r2SCAN meta-GGA gives HfTi3Mn2 [P4/mmm] a wavelength of the reflectance dip of 530 nm and a reflectance at the dip of 42 %.
r2SCAN+rVV10 gives LaBi3 [I4/mmm] a σ_abs/V for a small spherical nanoparticle in water at λ = 400–700 nm of 17 μm²/μm³ and a σ_abs/V for a small spherical nanoparticle in water at λ = 700–1350 nm of 3.5 μm²/μm³.
HSE06 hybrid DFT gives monoclinic CuTlPS3 [P21/c, #14] a theoretical minimum vertical gap between the valence and conduction bands of 3.09 eV, a theoretical band gap in the presence of spin-orbit coupling of 2.71 eV and a theoretical spin-orbit-corrected direct band-gap energy of 2.77 eV.
r2SCAN meta-GGA gives anorthite (Al2CaSi2O8) [P-1, #2] an average net Bader charge per Ca atom of 1.67 e, an average net Bader charge per Al atom of 2.58 e, an average net Bader charge per Si atom of 3.33 e and an average net Bader charge per O atom of -1.69 e.